{"formula": "monolayer HfSe2 on a Ta(110) electrode", "xc": "r2SCAN+rVV10", "remark": "the sheet didn't stay whole", "unrelaxed work of separation W_sep [J/m2]": 2.526, "interfacial separation d_int [Å]": 2.182, "work function Φ of the contact [eV]": 4.963, "vacuum level shift on adding the 2D layer [eV]": -0.370}
{"formula": "GaAs(110) (F-43m) on top of LaGaO3(100) (Pnma)", "xc": "r2SCAN+rVV10", "work per unit area to separate the interface into two free surfaces [J/m2]": 1.42, "minimum interfacial distance [Å]": 1.97, "interface dipole potential [eV]": 1.54}